Calculated properties

r²SCAN+rVV10 predicts that perovskite-phase BaTiO$_3$ with Sn occupying 7 of the Ti sites in 8 formula units (one quasi-random cell, stress-free) (remark: not checked against measurements) has an energy with respect to 0.125 BaTiO$_3$ + 0.875 BaSnO$_3$ in their perovskite phases of -0.4 meV per formula unit.